First-principles data

At the B2GP-PLYP-D3(BJ)//ωB97X-D3(BJ) level, the gas-phase dissociative ionization e⁻ + 1-C4H8 → CH3CHCHCH2 + H⁺ + 2 e⁻ (parent molecule: 1-butene) (remark: this method's mean absolute error is over its lab check's limit) shows a thermochemical threshold energy at 0 K of 17.06 eV.

According to harmonic transition-state theory on r2SCAN+rVV10//rev-vdW-DF2, the reaction Ir(EtCp)(cod)* + H* → Ir(cod)* + EtCpH* on Si-terminated IrSi(011) (axes b < a < c) (EtCpH: 1-ethylcyclopentadiene, cod: 1,5-cyclooctadiene) (remark: the same calculation in rev-vdW-DF2 missed its lab check on barriers; the path may rise further; the barrier may be far too high, as the path may not begin at the reactant's lowest pose; only an estimate, as no saddle converged) has a log10 of the forward rate constant in s⁻¹ (200 °C, per site at unit coverages) of -8.9, a log10 of the forward rate constant in s⁻¹ (300 °C, per site at unit coverages) of -5.2, a log10 of the forward rate constant in s⁻¹ (400 °C, per site at unit coverages) of -2.6 and a log10 of the backward rate constant in s⁻¹ (300 °C, per site at unit coverages) of -27.0.

At the rev-vdW-DF2 on r2SCAN+rVV10 geometries level, one He atom in ZrO2 with an amorphous structure (at the bottleneck of one simulation cell, within a ring of 3 Zr and 3 O, centered 1.29 Å from the nearest atom of the unperturbed glass, shortest contact He···O 1.98 Å) (remark: not checked against measurements; a learned potential made the glass; bonds of the glass change) shows a barrier to permeation (highest point of the easiest path through the glass, relative to the free gas) of 2.32 eV and a barrier to diffusion (highest point of the easiest path through the glass, relative to the lowest site) of 2.12 eV.

According to r2SCAN-D4//ωB97X-D3(BJ), dissociative attachment of a free electron to an isolated IrI molecule to form Ir⁻ and I (remark: not checked against measurements) has a thermochemical threshold energy at 0 K of 1.17 eV.